Compound & Symmetry & Functional & Result \\
\hline
NH4BF4 & Pnma & r2SCAN+rVV10 & electrons per atom (filled shells, F 2p) 5.6; band centre from the valence band top (filled shells, F 2p) -1.70 eV \\
BiPuO4 & I41/amd & r2SCAN+U & electrons per atom (filled shells, Pu 5f) 4.7; band centre from the Fermi level (filled shells, Pu 5f) -1.65 eV; electrons per atom (filled shells, O 2p) 4.8; band centre from the Fermi level (filled shells, O 2p) -2.88 eV \\
Zr2PdGa & Amm2 & r2SCAN & electrons per atom (filled shells, Zr 4d) 2.9; band centre from the Fermi level (filled shells, Zr 4d) -1.92 eV; electrons per atom (filled shells, Pd 4d) 9.1; band centre from the Fermi level (filled shells, Pd 4d) -3.92 eV; electrons per atom (filled shells, Ga 4s) 1.2; band centre from the Fermi level (filled shells, Ga 4s) -6.72 eV \\
Ba2GaAsTe5 & Cmc21 & r2SCAN+rVV10 & electrons per atom (filled shells, As 4s) 1.9; band centre from the valence band top (filled shells, As 4s) -10.21 eV; electrons per atom (filled shells, As 4p) 2.9; band centre from the valence band top (filled shells, As 4p) -3.62 eV; electrons per atom (filled shells, Te 5s) 1.8; band centre from the valence band top (filled shells, Te 5s) -10.28 eV \\
In12GaSn3 & P4/mmm & r2SCAN & electrons per atom (filled shells, In 5s) 1.3; band centre from the Fermi level (filled shells, In 5s) -4.52 eV; electrons per atom (filled shells, In 5p) 1.7; band centre from the Fermi level (filled shells, In 5p) -3.77 eV; electrons per atom (filled shells, Ga 4s) 1.4; band centre from the Fermi level (filled shells, Ga 4s) -4.89 eV \\
CsLu2F7 & Cmmm & r2SCAN & electrons per atom (filled shells, Cs 5p) 5.9; band centre from the valence band top (filled shells, Cs 5p) -4.48 eV; electrons per atom (filled shells, Lu 5d) 1.0; band centre from the valence band top (filled shells, Lu 5d) -2.76 eV; electrons per atom (filled shells, Lu 4f) 14; band centre from the valence band top (filled shells, Lu 4f) -0.39 eV \\
MgCrO4·5H2O & P-1 & r2SCAN+rVV10 & electrons per atom (filled shells, Cr 3d) 3.9; band centre from the valence band top (filled shells, Cr 3d) -3.28 eV; electrons per atom (filled shells, O 2p) 4.9; band centre from the valence band top (filled shells, O 2p) -2.52 eV; electrons per atom (filled shells, H 1s) 0.3; band centre from the valence band top (filled shells, H 1s) -6.33 eV \\
NiIrTe4 & P2/m & r2SCAN+rVV10 & electrons per atom (filled shells, Ni 3d) 8.8; band centre from the Fermi level (filled shells, Ni 3d) -2.36 eV; electrons per atom (filled shells, Ir 5d) 8.1; band centre from the Fermi level (filled shells, Ir 5d) -2.93 eV; electrons per atom (filled shells, Te 5s) 1.9; band centre from the Fermi level (filled shells, Te 5s) -11.67 eV \\
Sr2AgAu3Bi4 & P-4m2 & r2SCAN+rVV10 & electrons per atom (filled shells, Ag 4d) 9.9; band centre from the Fermi level (filled shells, Ag 4d) -5.05 eV; electrons per atom (filled shells, Au 5d) 9.7; band centre from the Fermi level (filled shells, Au 5d) -4.86 eV; electrons per atom (filled shells, Bi 6s) 1.9; band centre from the Fermi level (filled shells, Bi 6s) -11.25 eV \\
ZrGeF6 & Fm-3m & r2SCAN & electrons per atom (filled shells, F 2p) 5.6; band centre from the valence band top (filled shells, F 2p) -3.74 eV \\
La3Ag2Al4 & C2/m & r2SCAN & electrons per atom (filled shells, La 5d) 2.2; band centre from the Fermi level (filled shells, La 5d) -2.20 eV; electrons per atom (filled shells, La 4f) 0.1; band centre from the Fermi level (filled shells, La 4f) -1.58 eV; electrons per atom (filled shells, Ag 4d) 9.7; band centre from the Fermi level (filled shells, Ag 4d) -5.32 eV \\
SrPt2AlGe & P4/nmm & r2SCAN & electrons per atom (filled shells, Ge 4p) 3.0; band centre from the Fermi level (filled shells, Ge 4p) -3.80 eV \\
LaTiSn3 & P63/mmc & r2SCAN & electrons per atom (filled shells, La 5d) 2.1; band centre from the Fermi level (filled shells, La 5d) -2.76 eV; electrons per atom (filled shells, La 4f) 0.2; band centre from the Fermi level (filled shells, La 4f) -1.33 eV; electrons per atom (filled shells, Ti 3d) 3.0; band centre from the Fermi level (filled shells, Ti 3d) -1.62 eV \\
Sc8TiGa2 & C2/m & r2SCAN & electrons per atom (filled shells, Sc 3d) 1.8; band centre from the Fermi level (filled shells, Sc 3d) -1.04 eV; electrons per atom (filled shells, Ti 3d) 2.9; band centre from the Fermi level (filled shells, Ti 3d) -0.87 eV; electrons per atom (filled shells, Ga 4s) 1.3; band centre from the Fermi level (filled shells, Ga 4s) -6.37 eV \\
C10H9Cl4N3Pt & P21/m & r2SCAN+rVV10 & electrons per atom (filled shells, Pt 5d) 7.9; band centre from the valence band top (filled shells, Pt 5d) -4.24 eV; electrons per atom (filled shells, C 2p) 2.6; band centre from the valence band top (filled shells, C 2p) -5.26 eV; electrons per atom (filled shells, N 2p) 3.3; band centre from the valence band top (filled shells, N 2p) -5.97 eV \\
Ta2MoSeS5 & Cm & r2SCAN+rVV10 & electrons per atom (filled shells, Ta 5d) 3.8; electrons per atom (filled shells, Mo 4d) 5.1; band centre from the Fermi level (filled shells, Mo 4d) -2.91 eV; electrons per atom (filled shells, Se 4p) 4.3; band centre from the Fermi level (filled shells, Se 4p) -2.78 eV; electrons per atom (filled shells, S 3p) 4.4 \\